Calculated properties

With PBEsol, we obtain for magnesium- and silicon-codoped wurtzite GaN, with 16.7% and 16.7% of cation sites occupied, respectively ((0001) thin film under +2% biaxial strain, one quasirandom Ga32Mg8Si8N48 supercell, monodomain state) (remark: the same calculation in r2SCAN+rVV10 missed its lab check) an effective piezoelectric coefficient d33,f of a clamped film along the film normal of 4.05 pm/V.
With r²SCAN+rVV10, we obtain for N2 substituting for Se in freestanding monolayer 2H-MoSe2 (remark: the same atoms are lower as another defect; such values missed their lab check) a (+/0) CTL above the VBM of 0.17 eV, a donor ionization energy (+/0) of 1.40 eV, an absolute (+1/0) transition level (vacuum level = 0) of -5.41 eV, an acceptor ionization energy (0/-) of 1.65 eV, a (0/-) CTL below the CBM of -0.08 eV and an absolute (0/-1) transition level (vacuum level = 0) of -3.93 eV.
With r²SCAN+rVV10, we obtain for Se-substitutional W in freestanding ML 2H-WSe2 (remark: such values missed their lab check) a (2+/+) CTL above the VBM of -0.53 eV, a (2+/+) CTL below the CBM of 2.23 eV, an absolute (+2/+1) transition level (vacuum level = 0) of -5.87 eV, a (+/0) CTL above the VBM of 0.53 eV, a donor ionization energy (+/0) of 1.17 eV and an absolute (+1/0) transition level (vacuum level = 0) of -4.81 eV.
With LDA, we obtain for Sc-substituted GaN in the layered hexagonal phase, kept flat, with Sc at 8.33% cation-site occupancy (lattice-matched in plane to wurtzite (0001), biaxially strained by -1%, one SQS supercell (Ga44Sc4N48)) (remark: not checked against measurements) a cell parameter a of 3.148 Å and a lattice constant c of 5.090 Å.